Computed values

Ru₄Ni₃PtAl₈ (I4/mmm) was studied in r2SCAN-L (remark: doubtful: it includes the strain energy of another functional's geometry), where its energy of mixing ΔE_mix (reference states: RuPtAl₂ and RuNiAl₂, both in space group P4/mmm) equals -0.855 meV per atom.